elemental silicon, S on a lattice site, charge +1, spin 1/2, about C3v symmetry, nucleus: Si with 4 Si at 2.36 to 2.37 Å, 8.06 Å from the atom with the most spin, mean of 3 alike | hybrid DFT (HSE06) (remark: the isotropic part lacks core polarization) | ²⁹Si principal hyperfine coupling constant (smallest in magnitude): -11.0 MHz | ²⁹Si hyperfine parameter A<sub>2</sub> (principal values ordered by magnitude): -11.1 MHz | ²⁹Si A-tensor eigenvalue of greatest magnitude: -12.1 MHz
alpha-quartz SiO2 (P3221), C on Si's site next to Mg on Si's site, charge -1, spin 1/2, about C1 symmetry, nucleus: Si with 4 O at 1.60 to 1.66 Å, 1.66 Å from the atom with the most spin | hybrid DFT (HSE06) (remark: the isotropic part lacks core polarization) | ²⁹Si principal hyperfine coupling constant (smallest in magnitude): 36.9 MHz | ²⁹Si hyperfine parameter A<sub>2</sub> (principal values ordered by magnitude): 38.5 MHz | ²⁹Si A-tensor eigenvalue of greatest magnitude: 39.9 MHz
β-trisilicon tetranitride (P6<sub>3</sub>/m), silicon–nitrogen divacancy, charge +1, spin 1, on the N site with 3 Si at a mean 1.73 Å, about C1 symmetry, nucleus: Si with 4 N at 1.70 to 1.75 Å, 1.7 Å from the atom with the most spin | hybrid DFT (HSE06) (remark: the isotropic part lacks core polarization) | ²⁹Si principal hyperfine coupling constant (smallest in magnitude): 12.0 MHz | ²⁹Si hyperfine parameter A<sub>2</sub> (principal values ordered by magnitude): 14.4 MHz | ²⁹Si A-tensor eigenvalue of greatest magnitude: 15.2 MHz
3C-carborundum, native C interstitial, 3C polytype, charge +1, spin 1/2, about D2 symmetry, nucleus: Si with 4 C at 1.87 to 1.89 Å, 7.35 Å from the atom with the most spin, mean of 4 alike | hybrid DFT (HSE06) (remark: the isotropic part lacks core polarization) | ²⁹Si principal hyperfine coupling constant (smallest in magnitude): -6.43 MHz | ²⁹Si hyperfine parameter A<sub>2</sub> (principal values ordered by magnitude): -6.47 MHz | ²⁹Si A-tensor eigenvalue of greatest magnitude: -6.96 MHz